First-principles data

amorphous Si₁₃Sb₃₂Te₅₅; r2SCAN+rVV10 (remark: a learned potential made the glass); electronic dielectric constant 15.3; static dielectric constant 31.5
amorphous 59.4SiO₂·14.3La₂O₃·26.3BaO; r2SCAN+rVV10 (remark: a learned potential made the glass); electronic dielectric constant 2.94; static dielectric constant 11.3
amorphous 83SiO₂·17Li₂O; r2SCAN+rVV10 (remark: a learned potential made the glass); electronic dielectric constant 2.32; static dielectric constant 5.46
amorphous (In₂O₃)₀.₆₁(Ga₂O₃)₀.₃₉; r2SCAN+rVV10 (remark: a learned potential made the glass); electronic dielectric constant 4.20; static dielectric constant 16.0
amorphous 42.1ZrO₂·40.9HfO₂·17La₂O₃; r2SCAN+rVV10 (remark: a learned potential made the glass); electronic dielectric constant 4.36; static dielectric constant 23.4
amorphous 66.7SiO₂·20K₂O·13.3B₂O₃; r2SCAN+rVV10 (remark: a learned potential made the glass; the cells have voids); electronic dielectric constant 2.14; static dielectric constant 5.52
amorphous Ge₂₁As₄₉Te₂₀S₁₀; r2SCAN+rVV10 (remark: a learned potential made the glass); electronic dielectric constant 14.9; static dielectric constant 20.8
amorphous Zr₀.₈Mg₀.₁₂Sr₀.₀₈O₁.₆₄₃N₀.₁₀₅; r2SCAN+rVV10 (remark: a learned potential made the glass); electronic dielectric constant 4.63; static dielectric constant 23.2
amorphous Ge₃₇Se₁₃S₅₀; r2SCAN+rVV10 (remark: a learned potential made the glass); electronic dielectric constant 5.68; static dielectric constant 9.33
amorphous 30.1In₂O₃·52.9SnO₂·16.9Al₂O₃; r2SCAN+rVV10 (remark: a learned potential made the glass); electronic dielectric constant 4.01; static dielectric constant 14.3
amorphous Sb₅₀Se₂₅S₂₅; r2SCAN+rVV10 (remark: a learned potential made the glass); electronic dielectric constant 12.4; static dielectric constant 35.4
amorphous Al50Y50 oxide; r2SCAN+rVV10 (remark: a learned potential made the glass); electronic dielectric constant 3.37; static dielectric constant 14.0